At the SCAN+rVV10 level, the Pb$_{Al}$ defect (site 4 of 5) in La$_2$AgAl$_7$ [P4mm, #99] (on 1 of 28 sublattice sites) shows a density of electronic states g(E) within roughly 0.4 eV on either side of the Fermi level of 0.374 states/eV per atom.
At the HSE06 level, YSc$_2$Hf$_3$C$_3$N$_3$ [Cm, #8] shows a density of electronic states g(E) within roughly 0.4 eV on either side of the Fermi level of 0.062 states/eV per atom.